DFT results

gaseous LaO, name: lanthanum monoxide; ωB97M-V//ωB97X-D3(BJ) (remark: the ion may have a lower form); La-centred 6s character of the orbital holding the additional electron in the structurally relaxed anion: 82 %; weight of the relaxed anion's excess-electron orbital outside the span of the occupied free-atom shells: 15 %; r_rms (added-electron orbital, anion at its optimized geometry): 3.1 Å